Mg13Ga2 (No. 2) / DFT (r2SCAN) / ρλ figure of merit along the worst transport axis: 20.3 ×10⁻¹⁶ Ω m²
La5YIn3 (P63/mcm) / DFT (r2SCAN) / N_5d(EF) of La in states/(eV·La atom): 1.14 / N_4f(EF) of La in states/(eV·La atom): 0.12 / N_4d(EF) of Y in states/(eV·Y atom): 1.16 / N_5s(EF) of In in states/(eV·In atom): 0.025 / N_5p(EF) of In in states/(eV·In atom): 0.38
Rb2Sc2US6 (No. 12) / r2SCAN+rVV10 / electron DOS effective mass: 15 m_e / conduction band effective density of states Nc at 300 K: 1.4e+21 per cm³ / energy offset of the next same-spin conduction band: 0.21 eV / hole effective mass mp*: 24 m_e / density-of-states mass md* for holes: 13 m_e / VB effective density of states at 300 K: 1.1e+21 per cm³
HfRuZn11 (No. 12) / DFT (r2SCAN) / ρλ figure of merit along the worst transport axis: 19.6 ×10⁻¹⁶ Ω m²
Ga2AlSn (No. 166) / DFT (r2SCAN) / average volume of gallium atoms by Bader partitioning: 21.4 Å3 / average volume of aluminum atoms by Bader partitioning: 13.2 Å3 / average volume of tin atoms by Bader partitioning: 24.4 Å3
Na3MnSn3Se8 (R-3m) / r2SCAN+rVV10 / nearest-neighbour Mn–Se distance: 2.68 angstrom / nearest-neighbour Sn–Se distance: 2.74 angstrom / nearest-neighbour Na–Se distance: 2.95 angstrom
Sr4SbAsN (Cmcm) / r2SCAN+rVV10 / ρλ figure of merit along the worst transport axis: 74.7 ×10⁻¹⁶ Ω m² / spin polarization P of the electric current: -29 %
YNi6Si4 (No. 187) / DFT (r2SCAN) / G-modulus: 80.8 GPa / E-modulus: 212 GPa / Poisson's ratio: 0.31 / ρ: 6.72 g cm⁻³ / hydrostatic bulk modulus: 186 GPa / universal anisotropic index: 0.08